Computed values

NbS₂ (P6̄m2), As at the S position (site 3 of 4), 1 in 24 by rVV10 → substitution energy 2.00 eV
Pd₂Au₅Zn (Pbam), Pt at the Au position (site 3 of 3), 1 in 20 by r2SCAN → substitution energy 0.17 eV